DFT results

When a surface Cu atom (bonded to H and 9 Cu; level with the adsorbate-free surface's top heavy atom; one of 3 alike) beside reacted SiH3(OH) (split into H3OSi (on Cu) and H (on Cu)) on bare Cu(111) surface (θ = 1.14 nm⁻²) is calculated with r2SCAN+rVV10 (remark: other products may be lower), the bond length Cu-H is 1.73 Å, the shortest bond length Cu-Cu is 2.50 Å and the longest bond length Cu-Cu is 2.56 Å.